{"compound": "transition state for inward diffusion of B at NiSi(111) with mixed Ni/Si termination", "system": "axes b < a < c, 1.3 B atoms/nm², between its most stable site up to 2.15 Å deep and that 2.15 to 4.3 Å deep", "method": "rev-vdW-DF2", "remark": "the saddle leads to a state with a displaced host atom", "maximum host-atom displacement Δr_max [Å]": 1.21, "E_strain(host) [eV]": 1.89}
{"compound": "transition-state structure for S diffusing into the Ir(111) slab", "system": "between the most stable adsorbed and absorbed (≤ 2.15 Å deep) states of S, at 1.7 atoms/nm²", "method": "rev-vdW-DF2", "maximum host-atom displacement Δr_max [Å]": 1.31, "E_strain(host) [eV]": 4.70}
{"compound": "interstitial H atom beneath the Mo(110) surface", "system": "H: 1.8 at./nm², strongest-binding site 2.15–4.3 Å deep", "method": "rev-vdW-DF2", "maximum host-atom displacement Δr_max [Å]": 0.11, "E_strain(host) [eV]": 0.21}
{"compound": "interstitial H atom beneath the Rh(111) surface", "system": "least strongly bound atom of the H adlayer (14.2 nm⁻², 8 per cell), lowest-energy site at a depth of up to 2.15 Å, other adatoms remaining on the surface", "method": "rev-vdW-DF2", "largest shift in a host atom's position caused by all hydrogen atoms in the cell [Å]": 0.07, "host deformation energy E_def (per cell, all H atoms combined) [eV]": 0.21}